AlH$_2$(hfac)(a) → AlH$_2$(a) + hfac(a) on the ruthenium (0001) surface (hfac: hexafluoroacetylacetonate) was studied in optB88-vdW//rev-vdW-DF2 (remark: the same calculation in rev-vdW-DF2 missed its lab check), where its energy barrier for the surface reaction from the adsorbed initial state equals 1.22 eV and its transition-state energy referenced to the vapor-phase reactant equals -2.48 eV.

the reaction SiF4* → SiF3* + F* on Mo(111) was studied in optB88-vdW//rev-vdW-DF2 (remark: the same calculation in rev-vdW-DF2 missed its lab check; DFT didn't follow the whole path), where its energy barrier for the surface reaction from the adsorbed initial state equals 0.09 eV and its transition-state energy referenced to the vapor-phase reactant equals -0.30 eV.